Calculations on dibismuth tritelluride (R3m) with r2SCAN+D4 yield a computed lowest direct bandgap of 0.624 eV. As measured, Bi2Te3 (R-3m) has a smallest direct gap of 0.18 eV.
Calculations on Pb5CdSe6 (C2/m) with HSE yield a computed band gap of 1.21 eV.
With HISS+SOC, we obtain for the (100) face of Pb5S3SeTe (Imm2) (thickness t = 4.3 Å) (remark: doubtful: it includes the strain energy of another functional's geometry) a surface energy per unit area of 0.15 J/m2.
With HISS, we obtain for Y4AlCl5 (C2/m) a density of states within about 0.2 eV of the Fermi energy of 0.178 states/eV per atom.
With r²SCAN, we obtain for the (110) surface of TiSnS4 (Imma) (5.0 Å film) an IP of 6.27 eV.
With HSE, we obtain for a copper dopant on an aluminum site (Cu_Al) (next to 4 Al and 8 Ni) in Ni5Al3 (Cmmm) (1 in every 12 substituted) (remark: doubtful: it includes the strain energy of another functional's geometry) a ΔE_sub of 1.37 eV.
With PET-MAD-S 1.6 (machine-learned potential), we obtain for Sc8P2TeSeS4 (C2/m) a polycrystalline transverse sound velocity of 3.601 km s⁻¹ and a Debye temperature derived from elastic moduli of 443.4 K.
Calculations on LaZn2As2 (P-3m1) with SevenNet-0 (machine-learned potential) yield a ΔHf of -0.77 eV per atom.
Calculations on a neutral rhodium-site vacancy (V_Rh) in ScHfIrRh (F-43m) (32-atom supercell, elemental reference states) with PET-OMat-S (machine-learned potential) yield a formation energy E_f of 1.46 eV.
With MACE-MPA-0 (machine-learned potential), we obtain for the (001) face of MgLa2 (Cmcm) (thickness t = 8.6 Å) (remark: doubtful: the cells may differ in a second way, such as a distortion that only some of them made, so their differences needn't come from the stated change) a surface energy per unit area of 0.64 J/m2.
Calculations on the (010) surface of Cs2CaClI3 (Immm) (15.1 Å film) with HSEsol (remark: doubtful: it includes the strain energy of another functional's geometry) yield a surface energy per unit area of 0.13 J/m2.
Calculations on a neutral titanium-site vacancy (V_Ti) in TiBr2I (Ama2) (32-atom supercell, elemental reference states) with PET-OMat-S (machine-learned potential) (remark: doubtful: it includes the strain energy of another functional's geometry) yield a formation energy E_f of 2.27 eV.